We ran r2SCAN+D3(BJ) on Zr2O2TeS (space group Imma) (remark: doubtful: the cell and its end members may not have kept one structure) and found that its energy of mixing from ZrOTe and ZrOS in the P4/nmm structure is 52.63 meV/atom.